Calculated properties

tetragonal ZrNbN in No. 129, (1 0 0) face, 6.6 Å thick layer; PBEsol; work function Φ: 3.29 eV
orthorhombic La$_{3}$Zn$_{2}$Sn$_{2}$ in No. 71, (0 1 0) face, 9.0 Å thick layer; r2SCAN; work function Φ: 3.18 eV
Co, film, in (0001) orientation,, ≈10 Å thick, Co → Rh substitution at the outermost Co sites; r2SCAN; work function Φ: 5.05 eV
SiTe in P-3m1, sheet, 4 layers; rVV10 (remark: doubtful); work function Φ: 4.03 eV
trigonal FeNiTe in No. 164, freestanding sheet, number of layers: 2; rVV10; work function Φ: 4.14 eV
rhombohedral SrCu$_{3}$ in No. 166, (11$\bar{2}$0) face, 6.2 Å thick layer; PBEsol; work function Φ: 3.59 eV
Zr2RuZn in P4/mmm, (110) surface, 6.9 Å film; PBEsol; work function Φ: 4.07 eV
orthorhombic Sc$_{3}$Ir$_{2}$Cu in No. 65, (1 0 0) face, 9.1 Å thick layer; LDA; work function Φ: 3.50 eV
orthorhombic SrInSn$_{4}$ in No. 71, (0 1 0) face, 14.0 Å thick layer; PBEsol; work function Φ: 4.02 eV
CaPtZnAl2 in I4mm, (100) surface, 12.4 Å film; mBEEF; work function Φ: 4.05 eV
cubic CaTl$_{3}$ in No. 221, (3 1 1) face, 4.3 Å thick layer; r2SCAN; work function Φ: 3.60 eV
CrNi5Zn4 in P4/mmm, (110) surface, 7.3 Å film; r2SCAN+rVV10; work function Φ: 4.72 eV